Simulation summary

[PBEsol + Landauer transport] O guest atoms at the symmetric (10-11)[1-210] tilt boundary of hcp Ru, at interstitial sites, 7.6 atoms nm⁻² of solute (remark: the same calculation in r2SCAN missed its lab check on pure metals' clean boundaries; may not be converged): ΔRA relative to the clean boundary = 0.282 fΩ m², specific resistance (resistance × area) = 0.566 fΩ m², 1 − T̄ (T̄ = mean electron transmission probability) = 47.8 %, areal Landauer conductance = 0.8438 ×10¹⁵ S/m²
[r2SCAN + Landauer transport] Si at the Σ17 (530)[001] symmetric tilt grain boundary in bcc Mo, substituting for Mo, 1.15 solute atoms per nm² (remark: this method missed its lab check on pure metals' clean boundaries; the solute changed the boundary's structure; may not be converged): ΔRA relative to the clean boundary = 0.007 fΩ m², specific resistance (resistance × area) = 0.868 fΩ m², 1 − T̄ (T̄ = mean electron transmission probability) = 50.9 %, areal Landauer conductance = 0.5872 ×10¹⁵ S/m²
[PBEsol + Landauer transport] S at the symmetric Σ11 (113)[1-10] tilt GB in face-centered cubic Cu, occupying Cu lattice sites, 3.14 solutes per nm² (remark: the same calculation in r2SCAN missed its lab check on pure metals' clean boundaries; may not be converged): ΔRA relative to the clean boundary = 0.392 fΩ m², specific resistance (resistance × area) = 0.457 fΩ m², 1 − T̄ (T̄ = mean electron transmission probability) = 34.1 %, areal Landauer conductance = 0.7473 ×10¹⁵ S/m²